According to r²SCAN, Ba₃Al₂SnGe (Imm2, No. 44) has a bulk modulus K of 35 GPa.
At the r²SCAN level, Rh₃Sb₂As₂ (P2₁/c, No. 14) shows a shortest Rh–As distance of 2.41 Å and a shortest Rh–Sb distance of 2.62 Å.
According to r²SCAN, Sc₄IrPd₂Ag (R3̄m, No. 166) has an unscreened intraband plasma energy of 4.79 eV, an unscreened plasma energy (minimum over polarisation directions) of 4.66 eV, a lowest bulk plasmon energy of 11.22 eV, a plasmonic quality factor −ε1/ε2 at 633 nm of 0.36, a percentage of solar radiation absorbed by an opaque slab of 40 % and a visible light transmittance of a 10 nm film of 43 %.
At the r²SCAN level, Sr₂MnMoN₄ (Pmmn, No. 59) shows a Mn 3d orbital occupancy per atom of 5.3, a manganese 3d band centre (filled states only, valence band top at zero) of -2.76 eV, a Mo 4d orbital occupancy per atom of 3.9, a molybdenum 4d band centre (filled states only, valence band top at zero) of -4.60 eV, a N 2p orbital occupancy per atom of 4.4 and a nitrogen 2p band centre (filled states only, valence band top at zero) of -3.26 eV.